Calculated properties

Compound; Space group; System; Method; ΔEf [eV]
titanite-type CaGe2O5; No. 15; neutral germanium vacancy defect, site 4e at 0 0.69 0.25, Ge-rich; r2SCAN; 9.52